Formula; Symmetry; Theory; Result
Mo2SSeTe2; R3m; rVV10; lowest optical phonon at the zone centre (negative if imaginary) 25.54 cm⁻¹
PtPdAl2; Fm-3m; PET-OMAD-S (machine-learned potential); lowest optical phonon at the zone centre (negative if imaginary) 100.7 cm⁻¹
Rb2TlInO4; P2/m; r2SCAN+D3(BJ)-ATM; "lowest optical phonon at the zone centre (negative if imaginary) 75.25 cm⁻¹; mean electronic relative permittivity 4.196; long-wavelength refractive index (mean over directions) 2.049"
yttrium niobate (YNbO4); F-43m; DFT (PBEsol); "lowest optical phonon at the zone centre (negative if imaginary) 48.24 cm⁻¹; mean electronic relative permittivity 2.345; long-wavelength refractive index (mean over directions) 1.531; birefringence (extraordinary less ordinary index) 0.000"